[PBEsol] InGa2As3 [No. 119], -1.6% biaxial strain in the (001) plane: softest optical mode frequency at q = 0 (negative if unstable) = 52.49 cm⁻¹
[LAK] Li2TaNbO6 [No. 5]: conduction-band effective mass = 1.66 m₀
[MEAM (force field)] Fe7Co [No. 65], +1.2% shear strain between [010] and [001]: strain energy = 0.194 meV/atom, shear stress = 0.446 GPa
[GFN1-xTB (tight binding)] B4N3P [No. 8], +1.5% biaxial strain in the (001) plane, other dimensions held: directionally averaged hole effective mass (harmonic mean) = 0.552 m₀, strain energy = 7.307 meV/atom, avg. in-plane stress (+ = tension) = 10.21 GPa
[LDA] NiO [No. 129], on the lattice of SnO: average DOS within approximately ±0.4 eV of the Fermi level = 1.077 states/eV per atom, spin polarization P close to the Fermi level = -42.28 %, largest atomic spin magnetic moment = 0.802 Bohr magnetons [observed: unstrained NiO (Fm-3m): ordered moment = 1.81 μB (for Ni, neutron diffraction)]
[PW91] RuCo2 [No. 164] (remark: not the ground state): average DOS within approximately ±0.2 eV of the Fermi level = 1.430 states/eV per atom, average Fermi velocity = 3.307 10⁵ m/s, spin polarization P close to the Fermi level = -23.13 %, largest atomic spin magnetic moment = 1.372 Bohr magnetons
[PBEsol] NiPtAl3 [No. 156], on the lattice of NiCuAl3: average DOS within approximately ±0.2 eV of the Fermi level = 0.200 states/eV per atom
[GLLB-SC] Cd4PTe2Br [Pmm2], +1.6% uniaxial strain along [100]: conduction-band effective mass = 0.11 m₀
[PBEsol] Mg2TlAlCl8 [No. 65] (remark: doubtful): directionally averaged hole effective mass (harmonic mean) = 0.807 m₀
[PBE] Ti2CN [No. 166], +3% uniaxial strain along [1-100]: average DOS within approximately ±0.2 eV of the Fermi level = 0.344 states/eV per atom, average Fermi velocity = 5.774 10⁵ m/s, strain energy = 11.68 meV/atom, uniaxial stress (tension positive) = 12.94 GPa
[PBEsol] delta-Pd2Al3, +3% biaxial strain in the (11-20) plane, other dimensions held (remark: doubtful): strain energy = 26.77 meV/atom
[PBE+U] Sr4Mn3F14 [No. 189]: formation energy = -3.7 eV atom⁻¹
[r2SCAN] SnGe [Imm2]: a-axis length = 4.324 Å, unit-cell parameter b = 4.334 Å, length of lattice vector c = 18.47 Å, ρ = 5.509 g/cm^3, mean nearest-neighbor separation = 2.616 Å, shortest Sn nearest-neighbour distance = 2.650 Å
[PBE+D3(BJ)] Bi3SbTe6, atomically thin sheet (remark: doubtful): conduction band minimum below the vacuum level = 3.6 eV
[PET-OMAD-S (machine-learned potential)] Sn2GeC2 [No. 44]: softest optical mode frequency at q = 0 (negative if unstable) = -285.1 cm⁻¹
[MACE-MPA-0+D3(BJ) (machine-learned potential)] B6Sb5N [No. 157]: elastic stiffness c44 = 40.22 GPa, isotropic Poisson ratio (VRH) = 0.321, polycrystalline P-wave velocity = 5.409 km s⁻¹, polycrystalline transverse sound velocity = 2.780 km s⁻¹, Debye temperature derived from elastic moduli = 370.0 K
[GFN1-xTB (tight binding)] ordered WSe1.75Te0.25 [No. 156], -1.5% biaxial strain in the (0001) plane: calculated minimum direct band gap = 1.339 eV
[PBE] Hf3Ni2Si3 [No. 63]: formation energy = -0.9 eV atom⁻¹
[PBE+D3(BJ)] ordered Cd0.5Hg0.5O [No. 123], +1.6% biaxial strain in the (001) plane: average DOS within approximately ±0.2 eV of the Fermi level = 0.157 states/eV per atom, average Fermi velocity = 3.797 10⁵ m/s
[PBEsol] ordered Ge0.25Si0.75O2 [No. 71], +1.5% biaxial strain in the (001) plane: calculated minimum direct band gap = 3.514 eV
[MACE-MPA-0 (machine-learned potential)] Na2Mg5Sn3 [No. 139]: volume = 26 Å^3/atom
[HSE06] In5AlP4As2 [Cm]: calculated minimum direct band gap = 1.507 eV
[LDA] TaTiC2 [No. 123], +2.4% uniaxial strain along [100]: average DOS within approximately ±0.2 eV of the Fermi level = 0.302 states/eV per atom, average Fermi velocity = 6.840 10⁵ m/s
[PBEsol] Ge2PbC3, atomically thin sheet: a-axis length = 2.971 Å, mean nearest-neighbor separation = 1.947 Å, thickness t measured between outermost atomic centres = 7.587 Å, shortest C nearest-neighbour distance = 1.767 Å, distance from C to its farthest first-shell neighbor = 2.005 Å